Simulation summary

When the reaction MoF6 → MoF5* + F* at a full inhibitor layer of acetic acid (bound by AcOH + OH* → C2H3O2* + H2O; 3.4 per nm²) on OH-terminated amorphous SiO<sub>2</sub> (4.1 OH nm⁻²) (1.45 nm² cell) is calculated with optB88-vdW//r²SCAN+rVV10 (remark: not checked against measurements; an unconfirmed saddle; one patch of a glass that a learned potential made; the slab has a lower form), the ΔE‡ relative to the separated reactants is 1.01 eV and the activation energy from the adsorbed state is 1.45 eV.